compound  space group  system  functional  remark  largest atomic spin magnetic moment [μ_B]
α-cadmium sulfate  -  neutral S-on-Cd antisite defect (SCd), periodic cell with 24 atoms  GGA-PBEsol  doubtful  0.480
In2GaAl2P5  Cm  Pb substituting for In (site 2 of 2), 1 in 6  r²SCAN  -  0.130